Simulation summary

1. wurtzite GaN, complex formed by substitutional Li on the Ga site and substitutional Fe on the Ga site, charge -2, spin 5/2, about Cs symmetry, nucleus: N with 1 Fe at 1.88 Å, 2 Ga at 1.88 Å and 1 Li at 2.08 Å, 1.88 Å from the atom with the most spin: DD-PBE0 on HSE06 geometries isotropic hyperfine parameter A_iso of ¹⁴N 5.25 MHz, ¹⁴N dipolar HFCC A_dip (A∥ = A_iso + 2A_dip) 0.90 MHz, ¹⁴N nuclear quadrupole coupling constant -1.35 MHz, spin-up minus spin-down electron count in the atom's Voronoi cell 0.271 electrons
2. beta-Si3N4 in P63/m, no. 176, complex formed by substitutional Hf on the Si site and substitutional C on the Si site, charge -1, spin 1/2, about Cs symmetry, nucleus: N with 1 C at 1.38 Å, 1 Si at 1.69 Å and 1 Hf at 2.03 Å, 1.38 Å from the atom with the most spin: PBEsol on HSE06 geometries isotropic hyperfine parameter A_iso of ¹⁴N -3.71 MHz, ¹⁴N dipolar HFCC A_dip (A∥ = A_iso + 2A_dip) 1.62 MHz, ¹⁴N nuclear quadrupole coupling constant 2.99 MHz, spin-up minus spin-down electron count in the atom's Voronoi cell 0.032 electrons
3. h-BN, complex formed by substitutional Mg on the B site and substitutional C on the B site, at the measured lattice, charge +1, spin 1/2, about C1 symmetry, nucleus: N with 2 B at 1.42 to 1.43 Å and 1 Mg at 1.97 Å, with the most spin: r²SCAN on HSE06 geometries (remark: in a test radical the isotropic part was over 25% off the all-electron value) isotropic hyperfine parameter A_iso of ¹⁴N 53.6 MHz, ¹⁴N dipolar HFCC A_dip (A∥ = A_iso + 2A_dip) 27.3 MHz
4. wurtzite AlN in P63mc, no. 186, substitutional Au on the Al site, charge -1, spin 1/2, about C3v symmetry, nucleus: N with 3 Al at 1.81 to 1.84 Å and 1 Au at 2.20 Å, 2.2 Å from the atom with the most spin, mean of 3 alike: HSE06 isotropic hyperfine parameter A_iso of ¹⁴N 2.63 MHz, ¹⁴N dipolar HFCC A_dip (A∥ = A_iso + 2A_dip) 3.28 MHz, ¹⁴N nuclear quadrupole coupling constant 1.63 MHz, EFG asymmetry (V_xx − V_yy)/V_zz 0.36, spin-up minus spin-down electron count in the atom's Voronoi cell 0.060 electrons, s contribution to the site's PAW-sphere spin magnetisation 0.002 electrons
5. sinoite (Si2N2O), substitutional Ni on the Si site, charge -1, spin 3/2, about C1 symmetry, nucleus: N with 2 Si at 1.68 Å and 1 Ni at 1.87 Å, 1.87 Å from the atom with the most spin: HSE06 isotropic hyperfine parameter A_iso of ¹⁴N 10.9 MHz, ¹⁴N dipolar HFCC A_dip (A∥ = A_iso + 2A_dip) 2.16 MHz, ¹⁴N nuclear quadrupole coupling constant -1.65 MHz, EFG asymmetry (V_xx − V_yy)/V_zz 0.16, spin-up minus spin-down electron count in the atom's Voronoi cell 0.191 electrons, s contribution to the site's PAW-sphere spin magnetisation 0.013 electrons